Computed values

When the magnesium-carbon pair (Mg_{Si}–C_{Si}) in α-quartz SiO₂ in P3₂21 (charge -1, spin 1/2, about C1 symmetry, nucleus: O with 2 Si at 1.61 to 1.62 Å, 2.52 Å from the atom with the most spin) is calculated with HSE06, the smallest-magnitude principal value of the ¹⁷O hyperfine tensor is -8.49 MHz, the oxygen-17 hyperfine interaction tensor eigenvalue with the middle absolute value is -8.67 MHz, the largest-magnitude principal value of the ¹⁷O hyperfine tensor is -33.2 MHz and the core contribution to the ¹⁷O Fermi contact term is 6.29 MHz.